Calculations on the (101̄0) face of Pd₆SnTe₂ (P6̄2m) (19.3 Å thick film) with SOGGA yield a DOS near E_F (about ±0.2 eV) of 0.453 states/eV per atom.